First-principles data

When the reaction Mo(C6H6)* + H2 → Mo(H2)* + C6H6 on amorphous WO3 with 4.1 OH per nm² (a model of tungsten's native oxide), carrying the product of Mo(C6H6)2 → Mo(C6H6)* + C6H6 (in-plane cell area 1.46 nm²) is calculated with r2SCAN+rVV10 (remark: one patch of a glass that a learned potential made; the precursor's own reaction is doubtful; the reference surface relaxed to a lower form), the Mo-H distance in the product between the atoms that were meant to bond is 2.20 Å.